Relaxed structures from a DFT study of an O vacancy near the interface of orthorhombic HfO2(100) on amorphous Al2O3

They can include metastable forms and reference structures, such as a clean host or a free molecule. Learned potentials proposed many of the starting structures, and made any amorphous part.

A periodic cell (Al54Hf50O180), relaxed in r2SCAN:
284
Lattice="11.2608 0 0 0.0512 11.2991 0 0 0 24.4026" pbc="T T T"
O 3.524 8.216 0.007
O 6.194 1.495 0.134
O 7.972 8.543 0.075
O 4.479 10.748 0.078
O 1.39 3.464 0.15
O 4.64 4.485 0.201
O 5.879 7.284 0.189
O 8.904 2.148 0.443
O 10.121 10.162 0.385
O 10.906 6.465 0.506
O 1.824 10.981 0.53
Hf 4.16 6.461 0.994
Hf 6.374 11.016 0.988
Hf 1.884 1.711 1.109
Hf 8.766 4.247 1.064
Hf 11.02 8.362 1.216
Hf 1.043 5.105 1.4
Hf 3.234 9.687 1.398
Hf 5.525 3.001 1.485
Hf 9.857 0.656 1.552
Hf 7.514 7.279 1.587
O 3.753 1.809 1.815
O 10.544 3.987 2.01
O 1.521 8.524 2.029
O 8.157 10.891 1.952
O 5.919 6.016 2.158
O 0.445 1.161 2.493
O 7.312 3.392 2.534
O 2.814 5.643 2.496
O 9.447 7.926 2.491
O 5.076 10.177 2.456
O 6.034 1.197 2.699
O 1.602 3.425 2.74
O 8.361 5.667 2.694
O 3.87 7.962 2.668
O 10.562 10.248 2.837
O 0.389 6.333 3.103
O 7.07 8.541 3.124
O 2.654 10.848 3.141
O 9.365 1.744 3.232
O 4.881 3.875 3.242
Hf 4.304 0.643 3.712
Hf 11.093 2.903 3.748
Hf 2.118 7.398 3.741
Hf 8.819 9.657 3.724
Hf 6.573 5.104 3.826
Hf 7.524 1.833 4.083
Hf 3.051 4.092 4.083
Hf 9.841 6.36 4.068
Hf 5.279 8.641 4.092
Hf 0.826 10.868 4.095
O 3.128 2.009 4.602
O 9.936 4.316 4.634
O 5.409 6.573 4.646
O 0.929 8.807 4.624
O 7.678 11.068 4.625
O 0.136 1.306 5.113
O 2.394 5.831 5.104
O 9.158 8.097 5.098
O 4.656 10.379 5.112
O 6.901 3.537 5.17
O 8.05 5.825 5.323
O 3.534 8.104 5.332
O 5.762 1.303 5.354
O 1.291 3.558 5.366
O 10.306 10.341 5.394
O 8.779 2.027 5.835
O 4.295 4.283 5.838
O 11.052 6.55 5.809
O 6.554 8.822 5.81
O 2.056 11.052 5.846
Hf 1.929 1.805 6.382
Hf 8.698 4.085 6.387
Hf 4.206 6.346 6.374
Hf 10.959 8.608 6.378
Hf 6.472 10.871 6.381
Hf 9.937 0.625 6.713
Hf 5.461 2.871 6.736
Hf 0.956 5.133 6.71
Hf 7.73 7.403 6.701
Hf 3.242 9.665 6.734
O 6.047 6.217 7.224
O 3.752 1.699 7.28
O 10.523 3.957 7.277
O 1.524 8.534 7.272
O 8.275 10.769 7.292
O 0.464 1.12 7.718
O 2.735 5.649 7.685
O 9.505 7.927 7.746
O 7.244 3.406 7.752
O 5.042 10.17 7.78
O 8.418 5.653 7.949
O 6.118 1.148 8.015
O 1.603 3.383 8.02
O 3.894 7.92 7.958
O 10.618 10.164 7.99
O 0.389 6.254 8.447
O 7.157 8.472 8.449
O 9.371 1.743 8.484
O 4.89 3.959 8.486
O 2.692 10.747 8.498
Hf 4.373 0.577 9.033
Hf 11.063 2.855 9.026
Hf 6.605 5.136 8.991
Hf 2.125 7.359 8.981
Hf 8.826 9.68 9.053
Hf 9.847 6.366 9.338
Hf 0.825 10.776 9.287
Hf 7.572 1.84 9.418
Hf 3.087 3.999 9.351
Hf 5.371 8.551 9.389
O 5.347 6.502 9.802
O 3.172 1.954 9.907
O 0.93 8.758 9.895
O 10.008 4.33 9.973
O 7.68 11.111 9.953
O 2.434 5.727 10.217
O 0.185 1.203 10.283
O 6.956 3.579 10.356
O 9.26 8.094 10.39
O 8.022 5.861 10.513
O 4.721 10.311 10.479
O 3.511 8.04 10.625
O 10.268 10.39 10.591
O 5.707 1.333 10.704
O 1.296 3.472 10.697
O 6.725 8.855 11.003
O 8.831 2.02 11.162
O 4.326 4.23 11.212
O 11.061 6.577 11.178
O 2.088 10.886 11.173
Hf 1.869 1.562 11.5
Hf 8.586 4.152 11.643
Hf 4.088 6.267 11.598
Hf 11.017 8.712 11.625
Hf 6.488 10.826 11.704
Hf 0.797 5.028 11.901
Hf 7.847 7.393 11.942
Hf 9.964 0.607 12.149
Hf 3.385 9.523 12.089
Hf 5.338 2.754 12.194
O 5.89 6.771 12.326
O 10.398 4.074 12.643
O 3.416 1.953 12.717
O 2.374 5.897 12.71
O 8.399 10.623 12.658
O 1.497 8.495 12.756
O 0.399 1.614 12.909
O 7.097 3.405 12.967
O 8.312 5.692 13.078
O 9.649 8.052 13.092
O 5.185 9.829 13.143
O 11.066 10.308 13.071
O 6.157 0.959 13.216
O 3.82 7.695 13.39
O 7.352 8.238 13.803
O 9.383 1.917 13.909
Al 10.928 2.934 13.935
O 1.376 3.85 13.86
Al 5.617 7.718 13.892
O 2.857 10.413 13.874
Al 2.123 7.13 14.022
Al 2.898 2.875 14.147
O 4.434 3.752 14.119
Al 8.645 9.48 14.056
Al 1.19 9.882 14.164
Al 7.875 2.692 14.367
O 0.334 6.322 14.427
Al 7.688 5.697 14.737
Al 10.161 7.323 14.708
O 5.931 6.039 14.777
Al 6.38 0.373 14.857
Al 4.205 9.93 14.985
Al 4.501 5.108 15.212
O 7.767 10.546 15.233
O 2.788 5.775 15.334
O 1.593 8.389 15.26
O 10.019 9.026 15.347
O 8.107 4.106 15.408
Al 0.996 4.919 15.382
O 2.342 2.117 15.531
O 5.249 8.495 15.463
O 6.921 1.864 15.562
O 10.805 3.805 15.574
O 0.777 10.958 15.591
O 8.903 6.586 15.703
O 5.052 11.287 15.805
Al 1.667 0.907 16.491
O 3.22 9.927 16.503
Al 10.972 9.947 16.541
Al 9.378 3.915 16.651
Al 2.214 8.617 16.923
Al 8.168 10.278 16.935
O 4.465 4.856 16.974
Al 6.098 8.109 16.982
O 1.188 5.217 17.198
Al 7.262 2.007 17.274
O 9.023 2.29 17.321
O 7.833 8.602 17.288
O 6.638 6.429 17.381
O 9.772 10.863 17.396
Al 2.939 5.657 17.456
Al 4.338 10.935 17.502
O 0.471 1.397 17.724
Al 8.529 6.845 17.659
O 3.116 7.377 17.737
O 7.22 0.277 17.753
O 2.825 0.687 17.836
O 0.73 9.178 17.768
O 9.019 5.034 17.947
O 5.325 9.354 17.926
Al 5.909 4.927 18.03
O 6.426 3.251 18.097
O 10.316 7.156 18.174
Al 10.074 1.153 18.255
Al 0.232 5.863 18.554
O 5.028 0.143 19.095
Al 1.665 1.153 19.137
Al 11.288 8.342 19.228
O 3.134 5.378 19.277
Al 6.933 0.029 19.495
O 1.219 7.025 19.458
O 8.021 6.717 19.612
Al 5.003 9.257 19.643
O 1.696 2.908 19.708
O 10.198 2.156 19.763
O 10.834 4.784 19.775
O 5.904 5.045 19.807
Al 3.079 7.267 19.753
O 3.192 9.221 19.802
O 8.841 0.191 19.91
Al 9.008 5.115 19.899
O 4.994 7.502 19.935
O 0.552 11.209 19.913
O 9.736 8.918 20.028
O 4.455 2.845 20.221
Al 3.081 3.921 20.214
O 6.838 1.592 20.258
Al 6.296 3.339 20.306
O 8.126 3.68 20.331
Al 4.443 1.097 20.445
Al 0.112 3.25 20.385
O 6.498 9.929 20.443
O 2.747 0.624 20.508
Al 8.604 1.961 20.596
Al 6.327 6.583 20.638
Al 10.286 10.551 20.631
Al 2.043 10.268 20.711
O 0.741 9.005 20.909
Al 8.855 7.657 21.003
O 9.259 5.954 21.549
O 7.269 7.932 21.747
O 3.006 7.242 21.756
O 2.564 4.359 21.926
O 4.969 0.352 21.974
O 0.253 2.815 22.099
O 6.187 3.142 22.195
Al 6.024 10.068 22.171
Al 0.236 8.141 22.336
O 8.765 1.96 22.366
O 6.102 5.919 22.358
O 0.432 6.384 22.434
O 2.652 10.14 22.426
O 10.307 10.674 22.394
Al 2.131 5.987 22.624
O 9.719 8.164 22.612
Al 3.785 8.643 22.665
Al 1.822 3.049 22.893
Al 3.6 0.179 23.085
Al 10.011 5.932 23.214
Al 5.812 4.476 23.251
Al 7.089 7.162 23.325
O 7.348 10.625 23.3
O 2.74 1.666 23.416
Al 7.323 2.285 23.383
Al 10.183 2.459 23.364
Al 8.945 9.68 23.444
O 9.964 4.201 23.742
O 0.71 8.901 23.815
Al 0.351 10.705 23.777
O 11.171 1.179 24.239
O 8.344 6.078 24.299
O 7.023 3.815 24.399
O 2.376 5.894 24.364

A periodic cell (Al54Hf50O180, charge +1, net moment 1 μB), relaxed in r2SCAN:
284
Lattice="11.2608 0 0 0.0512 11.2991 0 0 0 24.4026" pbc="T T T"
O 7.088 3.962 0.003
O 6.173 1.613 0.059
O 1.401 3.402 0.137
O 3.67 8.214 0.097
O 7.54 8.684 0.146
O 4.559 10.725 0.101
O 4.669 4.508 0.219
O 8.592 6.087 0.172
O 10.205 9.941 0.374
O 9.021 2.167 0.546
O 11.095 6.437 0.491
O 1.876 10.906 0.49
Hf 4.134 6.392 1.046
Hf 6.449 11.103 0.954
Hf 1.93 1.658 1.107
Hf 8.835 4.218 1.143
Hf 11.081 8.241 1.292
Hf 5.538 3.055 1.447
Hf 1.085 5.056 1.403
Hf 7.521 7.175 1.519
Hf 3.333 9.724 1.518
Hf 9.898 0.599 1.556
O 3.789 1.798 1.799
O 8.209 10.869 1.943
O 1.604 8.56 2.029
O 10.617 4.061 2.08
O 5.902 6.107 2.22
O 9.452 7.891 2.431
O 0.481 1.133 2.479
O 7.319 3.405 2.533
O 2.818 5.633 2.5
O 5.155 10.198 2.489
O 6.09 1.217 2.659
O 1.652 3.387 2.748
O 3.911 7.974 2.713
O 8.348 5.647 2.789
O 10.581 10.223 2.861
O 0.406 6.435 3.065
O 7.119 8.489 3.127
O 2.697 10.89 3.147
O 9.414 1.743 3.22
O 4.895 3.899 3.232
Hf 4.381 0.662 3.724
Hf 8.809 9.628 3.708
Hf 11.136 2.888 3.764
Hf 2.153 7.416 3.77
Hf 6.589 5.111 3.861
Hf 7.568 1.841 4.067
Hf 3.082 4.074 4.105
Hf 9.864 6.341 4.075
Hf 5.354 8.633 4.108
Hf 0.842 10.861 4.107
O 3.177 2.009 4.618
O 0.975 8.818 4.635
O 7.705 11.068 4.609
O 9.987 4.309 4.657
O 5.452 6.585 4.695
O 0.167 1.297 5.116
O 2.42 5.826 5.1
O 9.198 8.081 5.08
O 4.691 10.381 5.117
O 6.932 3.534 5.171
O 5.796 1.311 5.332
O 1.32 3.547 5.375
O 8.081 5.812 5.364
O 3.566 8.104 5.353
O 10.342 10.336 5.41
O 8.809 2.023 5.827
O 4.331 4.29 5.838
O 11.091 6.55 5.803
O 6.606 8.836 5.821
O 2.085 11.053 5.847
Hf 1.955 1.795 6.392
Hf 8.724 4.077 6.402
Hf 4.223 6.352 6.392
Hf 10.979 8.605 6.383
Hf 6.496 10.88 6.38
Hf 9.957 0.618 6.717
Hf 5.486 2.872 6.736
Hf 0.974 5.129 6.716
Hf 7.752 7.396 6.712
Hf 3.267 9.667 6.736
O 6.063 6.23 7.244
O 3.78 1.698 7.28
O 10.547 3.963 7.289
O 1.542 8.541 7.278
O 8.296 10.773 7.293
O 0.482 1.117 7.723
O 2.747 5.648 7.692
O 9.52 7.927 7.743
O 7.259 3.408 7.754
O 5.065 10.171 7.783
O 6.141 1.147 7.999
O 1.622 3.377 8.022
O 8.433 5.649 7.967
O 3.906 7.922 7.969
O 10.631 10.161 8.001
O 0.399 6.259 8.446
O 9.386 1.752 8.481
O 4.903 3.959 8.481
O 7.173 8.469 8.461
O 2.709 10.751 8.5
Hf 4.387 0.583 9.027
Hf 11.079 2.858 9.029
Hf 6.611 5.144 8.996
Hf 2.129 7.365 8.984
Hf 8.837 9.684 9.053
Hf 3.099 4.004 9.35
Hf 9.858 6.37 9.34
Hf 0.84 10.779 9.287
Hf 7.584 1.849 9.408
Hf 5.381 8.551 9.388
O 5.349 6.505 9.81
O 3.179 1.954 9.907
O 0.934 8.763 9.899
O 10.023 4.338 9.977
O 7.689 11.118 9.95
O 2.432 5.73 10.22
O 0.186 1.203 10.286
O 6.962 3.583 10.35
O 9.263 8.1 10.393
O 8.025 5.869 10.518
O 4.723 10.315 10.485
O 3.51 8.044 10.628
O 10.268 10.397 10.597
O 5.715 1.343 10.675
O 1.301 3.473 10.694
O 6.731 8.865 11.009
O 8.835 2.029 11.159
O 4.327 4.24 11.199
O 11.062 6.591 11.18
O 2.084 10.888 11.175
Hf 1.87 1.567 11.497
Hf 8.588 4.158 11.633
Hf 4.082 6.272 11.601
Hf 11.013 8.723 11.622
Hf 6.491 10.835 11.679
Hf 0.795 5.036 11.884
Hf 7.847 7.401 11.938
Hf 9.967 0.62 12.143
Hf 3.38 9.527 12.081
Hf 5.332 2.757 12.168
O 5.883 6.797 12.325
O 10.396 4.093 12.635
O 3.411 1.974 12.711
O 2.361 5.903 12.713
O 8.386 10.644 12.666
O 1.49 8.513 12.753
O 0.395 1.632 12.909
O 7.085 3.411 12.947
O 8.309 5.702 13.074
O 9.641 8.075 13.098
O 11.05 10.319 13.083
O 6.109 0.954 13.179
O 5.192 9.804 13.159
O 3.798 7.705 13.391
O 7.358 8.228 13.825
O 9.378 1.949 13.908
Al 10.915 2.959 13.929
O 1.357 3.864 13.881
Al 5.599 7.776 13.866
O 2.847 10.435 13.864
Al 2.094 7.152 14.012
Al 2.891 2.9 14.135
O 4.41 3.802 14.088
Al 8.634 9.496 14.052
Al 1.181 9.903 14.157
Al 7.87 2.725 14.349
O 0.309 6.353 14.422
Al 7.645 5.744 14.706
Al 10.139 7.345 14.705
Al 6.361 0.365 14.808
O 5.897 6.083 14.78
Al 4.187 9.944 14.968
Al 4.452 5.158 15.173
O 7.749 10.554 15.239
O 2.741 5.811 15.338
O 1.56 8.414 15.255
O 8.025 4.149 15.4
Al 0.959 4.952 15.374
O 9.979 9.041 15.378
O 6.923 1.847 15.503
O 2.373 2.116 15.519
O 5.225 8.516 15.455
O 10.749 3.869 15.562
O 0.756 10.973 15.597
O 8.889 6.584 15.713
O 4.99 0.005 15.786
Al 1.677 0.915 16.463
O 3.198 9.94 16.488
Al 10.956 9.962 16.549
Al 9.312 4.021 16.62
O 4.416 4.865 16.93
Al 2.185 8.632 16.914
Al 8.164 10.299 16.935
Al 6.077 8.135 16.953
Al 7.264 2.009 17.197
O 9.015 2.361 17.231
O 1.136 5.224 17.202
O 7.814 8.623 17.293
Al 2.894 5.656 17.445
O 6.599 6.458 17.399
O 9.768 10.902 17.434
Al 4.317 10.971 17.46
Al 8.499 6.882 17.619
O 0.489 1.443 17.691
O 3.053 7.376 17.746
O 7.261 0.316 17.778
O 2.797 0.681 17.829
O 0.691 9.165 17.775
Al 5.899 4.866 17.894
O 5.305 9.384 17.892
O 6.386 3.208 17.996
O 8.895 5.08 17.975
Al 10.091 1.264 18.106
O 10.252 7.144 18.223
Al 0.178 5.833 18.574
O 5.006 0.211 19.036
Al 1.644 1.135 19.129
Al 11.264 8.332 19.247
O 3.064 5.364 19.281
Al 6.854 0.066 19.488
O 1.156 6.991 19.476
Al 4.903 9.27 19.575
O 10.089 2.064 19.725
O 1.616 2.875 19.705
O 5.792 4.989 19.657
O 7.88 6.83 19.71
Al 2.986 7.272 19.729
O 3.121 9.23 19.738
O 10.747 4.72 19.759
Al 8.941 5.131 19.932
O 4.878 7.531 19.916
O 0.512 11.194 19.937
O 9.761 8.874 20.136
O 8.641 0.116 20.165
Al 3.006 3.888 20.198
O 4.4 2.84 20.256
O 8.052 3.672 20.287
Al 6.203 6.508 20.338
Al 4.44 1.094 20.444
O 6.705 1.613 20.364
Al 0.017 3.174 20.379
Al 6.208 3.389 20.363
O 6.348 9.932 20.389
O 2.742 0.61 20.493
Al 8.509 1.942 20.633
Al 2.02 10.27 20.685
Al 10.207 10.569 20.66
O 0.792 8.952 20.923
Al 8.792 7.684 21.104
O 9.193 5.983 21.558
O 2.855 7.219 21.833
O 2.494 4.259 21.907
O 5.018 0.295 21.974
O 0.183 2.713 22.086
O 6.303 6.345 22.087
O 7.677 8.728 22.057
Al 6.398 10.302 22.127
O 6.136 3.579 22.207
Al 0.188 8.015 22.268
O 8.656 2.074 22.404
O 0.386 6.259 22.38
O 2.762 10.141 22.364
O 10.321 10.52 22.416
Al 2.059 5.835 22.605
Al 1.769 2.934 22.869
O 9.806 7.969 22.888
Al 3.675 0.137 23.123
Al 2.761 8.523 23.05
Al 6.541 7.834 23.163
Al 7.16 2.532 23.281
Al 9.975 5.954 23.273
O 2.75 1.597 23.396
Al 10.124 2.437 23.417
Al 6.003 5.01 23.372
Al 8.871 9.552 23.434
O 7.499 10.878 23.418
O 1.016 8.778 23.642
O 9.988 4.194 23.76
Al 0.353 10.619 23.776
O 11.152 1.071 24.208
O 2.408 5.886 24.329
O 5.91 6.718 24.362

A periodic cell (Al54Hf50O180, charge +2), relaxed in r2SCAN:
284
Lattice="11.2608 0 0 0.0512 11.2991 0 0 0 24.4026" pbc="T T T"
O 6.187 1.509 0.105
O 1.447 3.414 0.108
O 3.501 8.228 0.098
O 4.614 10.623 0.069
O 4.689 4.551 0.153
O 5.876 7.348 0.206
O 7.973 8.64 0.19
O 10.32 10.029 0.411
O 8.941 2.132 0.452
O 10.914 6.433 0.476
O 1.927 10.929 0.481
Hf 4.183 6.45 0.993
Hf 6.434 11.062 1.047
Hf 1.938 1.684 1.102
Hf 8.79 4.243 1.096
Hf 11.059 8.245 1.308
Hf 1.075 5.071 1.382
Hf 5.556 3.027 1.464
Hf 3.336 9.724 1.514
Hf 9.924 0.637 1.573
Hf 7.517 7.305 1.638
O 3.804 1.794 1.789
O 8.236 10.888 1.936
O 10.585 3.995 1.997
O 1.574 8.582 2.028
O 5.929 6.023 2.154
O 0.51 1.155 2.489
O 7.34 3.41 2.515
O 2.831 5.662 2.469
O 9.479 7.938 2.526
O 5.144 10.224 2.515
O 6.091 1.224 2.678
O 1.641 3.433 2.72
O 8.379 5.683 2.702
O 3.918 7.99 2.698
O 10.578 10.286 2.882
O 0.396 6.428 3.015
O 9.413 1.765 3.209
O 4.899 3.878 3.219
O 7.103 8.558 3.162
O 2.702 10.889 3.156
Hf 4.365 0.684 3.749
Hf 2.152 7.423 3.749
Hf 11.134 2.91 3.754
Hf 6.587 5.119 3.84
Hf 8.854 9.679 3.773
Hf 7.576 1.855 4.089
Hf 3.078 4.105 4.088
Hf 9.865 6.371 4.092
Hf 5.319 8.661 4.146
Hf 0.86 10.88 4.118
O 3.153 2.032 4.601
O 9.976 4.33 4.621
O 0.959 8.822 4.626
O 7.701 11.098 4.622
O 5.441 6.593 4.654
O 0.158 1.32 5.112
O 2.413 5.847 5.083
O 9.181 8.106 5.116
O 4.674 10.408 5.138
O 6.929 3.552 5.157
O 5.789 1.33 5.338
O 8.079 5.836 5.323
O 3.56 8.121 5.344
O 1.317 3.573 5.357
O 10.331 10.35 5.413
O 8.81 2.046 5.824
O 4.325 4.307 5.819
O 11.09 6.565 5.789
O 6.584 8.851 5.83
O 2.076 11.071 5.855
Hf 1.945 1.823 6.394
Hf 8.717 4.1 6.395
Hf 4.221 6.363 6.386
Hf 10.98 8.621 6.398
Hf 6.487 10.902 6.403
Hf 9.955 0.64 6.728
Hf 5.476 2.893 6.739
Hf 0.974 5.143 6.716
Hf 7.75 7.414 6.719
Hf 3.26 9.685 6.754
O 6.062 6.235 7.222
O 3.772 1.716 7.274
O 10.542 3.975 7.271
O 1.542 8.554 7.276
O 8.293 10.79 7.294
O 0.48 1.136 7.722
O 7.257 3.425 7.74
O 2.748 5.664 7.679
O 9.524 7.939 7.752
O 5.062 10.187 7.794
O 8.432 5.667 7.948
O 6.132 1.166 8.002
O 1.617 3.398 8.015
O 3.905 7.935 7.962
O 10.629 10.18 7.998
O 0.398 6.271 8.437
O 9.382 1.767 8.478
O 4.897 3.975 8.474
O 7.171 8.48 8.456
O 2.705 10.765 8.503
Hf 4.382 0.598 9.039
Hf 11.076 2.873 9.03
Hf 6.611 5.156 8.992
Hf 2.131 7.375 8.985
Hf 8.835 9.698 9.061
Hf 9.859 6.382 9.343
Hf 0.836 10.793 9.295
Hf 7.582 1.858 9.414
Hf 3.098 4.012 9.356
Hf 5.379 8.563 9.394
O 5.349 6.515 9.801
O 3.169 1.966 9.907
O 0.932 8.773 9.895
O 7.679 11.128 9.948
O 10.017 4.348 9.972
O 2.433 5.741 10.215
O 0.18 1.22 10.284
O 6.963 3.597 10.34
O 9.261 8.111 10.393
O 8.026 5.879 10.51
O 4.716 10.329 10.485
O 3.511 8.052 10.622
O 10.267 10.409 10.594
O 5.709 1.356 10.685
O 1.296 3.487 10.696
O 6.725 8.875 11.005
O 8.828 2.037 11.159
O 4.325 4.246 11.197
O 11.062 6.596 11.175
O 2.076 10.901 11.175
Hf 1.86 1.579 11.505
Hf 8.582 4.166 11.634
Hf 4.077 6.279 11.6
Hf 11.011 8.731 11.622
Hf 6.483 10.845 11.689
Hf 0.786 5.043 11.896
Hf 7.842 7.409 11.935
Hf 9.958 0.628 12.148
Hf 3.375 9.535 12.078
Hf 5.322 2.768 12.184
O 5.881 6.796 12.32
O 10.389 4.095 12.639
O 3.404 1.986 12.713
O 2.362 5.898 12.718
O 8.384 10.647 12.651
O 1.486 8.515 12.751
O 0.386 1.638 12.914
O 7.081 3.422 12.95
O 8.306 5.709 13.071
O 9.639 8.077 13.093
O 5.184 9.816 13.148
O 11.044 10.323 13.082
O 6.115 0.967 13.195
O 3.795 7.708 13.383
O 7.352 8.237 13.816
O 9.364 1.951 13.915
Al 10.905 2.962 13.938
O 1.351 3.864 13.896
Al 5.596 7.769 13.86
O 2.845 10.438 13.861
Al 2.094 7.152 14.012
Al 8.632 9.502 14.038
Al 2.889 2.908 14.144
O 4.411 3.806 14.101
Al 1.18 9.905 14.152
Al 7.854 2.725 14.357
O 0.307 6.349 14.42
Al 7.641 5.736 14.703
Al 10.137 7.347 14.699
Al 6.354 0.381 14.828
O 5.896 6.085 14.783
Al 4.183 9.94 14.964
Al 4.459 5.154 15.2
O 7.754 10.572 15.216
O 1.553 8.41 15.253
O 8.022 4.148 15.408
Al 0.954 4.954 15.388
O 2.743 5.809 15.361
O 5.218 8.511 15.443
O 9.97 9.046 15.373
O 6.888 1.877 15.53
O 2.396 2.111 15.528
O 10.745 3.869 15.574
O 0.764 10.978 15.588
O 8.888 6.581 15.706
O 5.045 11.281 15.803
Al 1.705 0.902 16.464
O 3.18 9.938 16.481
Al 10.956 9.973 16.532
Al 9.308 4.018 16.628
Al 6.078 8.114 16.932
Al 2.175 8.625 16.914
Al 8.178 10.295 16.9
O 4.423 4.873 16.966
Al 7.248 2.026 17.224
O 9.002 2.361 17.249
O 1.123 5.238 17.22
O 7.809 8.622 17.269
O 6.604 6.446 17.398
O 9.77 10.916 17.411
Al 2.887 5.666 17.459
Al 4.318 10.922 17.469
Al 8.487 6.872 17.586
O 7.246 0.304 17.736
O 0.516 1.445 17.684
O 2.833 0.681 17.837
O 3.042 7.385 17.775
O 0.674 9.163 17.765
O 5.266 9.307 17.887
Al 5.885 4.899 17.973
O 8.886 5.078 17.984
Al 10.114 1.267 18.099
O 6.389 3.22 18.096
O 10.218 7.143 18.233
Al 0.161 5.843 18.592
O 5.016 0.076 19.075
Al 1.682 1.16 19.126
Al 11.216 8.344 19.222
O 3.062 5.379 19.298
Al 6.927 0.013 19.442
O 1.126 7.016 19.493
Al 4.936 9.267 19.583
O 10.119 2.094 19.705
O 1.639 2.897 19.7
O 10.729 4.751 19.8
O 5.773 4.987 19.756
O 7.804 6.792 19.757
Al 2.972 7.289 19.759
O 3.134 9.231 19.772
Al 8.905 5.144 19.94
O 0.549 11.236 19.922
O 8.713 0.119 20.12
O 4.875 7.542 20.074
O 9.694 8.916 20.102
O 4.415 2.783 20.234
Al 3.049 3.883 20.187
O 6.736 1.542 20.291
Al 6.234 3.303 20.278
O 8.057 3.658 20.31
O 6.509 9.848 20.301
Al 0.037 3.196 20.37
O 2.775 0.618 20.511
Al 4.493 1.026 20.454
Al 8.543 1.925 20.603
Al 6.169 6.484 20.553
Al 2.02 10.292 20.67
Al 10.274 10.58 20.664
O 0.717 9.015 20.888
Al 8.695 7.748 21.061
O 9.123 6.029 21.581
O 2.761 7.246 21.827
O 5.047 0.029 21.928
O 2.54 4.281 21.905
O 7.229 8.38 22.033
Al 6.543 10.153 22.033
O 0.24 2.741 22.082
O 6.173 3.18 22.185
Al 0.113 8.041 22.208
O 6.226 6.022 22.314
O 8.764 1.99 22.359
O 0.318 6.286 22.38
O 2.657 10.16 22.397
O 10.396 10.636 22.434
Al 2.007 5.841 22.594
O 9.684 8.149 22.686
Al 1.843 2.926 22.849
Al 3.708 0.08 23.123
Al 2.632 8.524 23.056
Al 5.89 4.552 23.224
Al 9.945 5.91 23.225
O 7.563 10.77 23.321
O 2.843 1.595 23.377
Al 7.337 2.308 23.386
Al 10.186 2.433 23.381
Al 7.12 7.251 23.398
Al 9.035 9.675 23.538
O 0.91 8.761 23.628
O 9.941 4.186 23.732
Al 0.441 10.673 23.768
O 11.214 1.137 24.247
O 2.348 5.903 24.32
O 8.341 6.129 24.321
O 7.063 3.837 24.38
